[r²SCAN+rVV10] La6Ge2AsTe3 (C2/m): band centre from the Fermi level (filled shells, Te 5s) = -11.70 eV, electrons per atom (filled shells, Te 5p) = 4.5, band centre from the Fermi level (filled shells, Te 5p) = -3.44 eV
[r²SCAN+rVV10] Ba7Ga4As9 (Pmmn, No. 59): band centre from the Fermi level (filled shells, As 4s) = -10.03 eV, electrons per atom (filled shells, As 4p) = 4.3, band centre from the Fermi level (filled shells, As 4p) = -1.89 eV
[r²SCAN+rVV10] In2BiSb (P-4m2, No. 115): band centre from the Fermi level (filled shells, Bi 6p) = -2.42 eV, electrons per atom (filled shells, Sb 5s) = 1.5, band centre from the Fermi level (filled shells, Sb 5s) = -9.48 eV, electrons per atom (filled shells, Sb 5p) = 3.5, band centre from the Fermi level (filled shells, Sb 5p) = -2.71 eV
[r2SCAN meta-GGA] Y6GaSe5 (C2/m, No. 12): band centre from the Fermi level (filled shells, Se 4p) = -4.99 eV
[r2SCAN meta-GGA] Eu2Ni12P7 (P-6, No. 174): band centre from the Fermi level (filled shells, P 3p) = -5.17 eV
[r²SCAN+rVV10] Y6PtAs2Te3 (C2/m): band centre from the Fermi level (filled shells, As 4p) = -3.12 eV, electrons per atom (filled shells, Te 5s) = 1.6, band centre from the Fermi level (filled shells, Te 5s) = -12.28 eV, electrons per atom (filled shells, Te 5p) = 4.6, band centre from the Fermi level (filled shells, Te 5p) = -3.89 eV
[r²SCAN+rVV10] Sr2InPbP (P21/m, No. 11): band centre from the Fermi level (filled shells, Pb 6p) = -1.83 eV, electrons per atom (filled shells, P 3p) = 4.6, band centre from the Fermi level (filled shells, P 3p) = -2.36 eV
[r²SCAN+rVV10] La4AsTe2S (P2/m, No. 10): band centre from the Fermi level (filled shells, S 3p) = -4.66 eV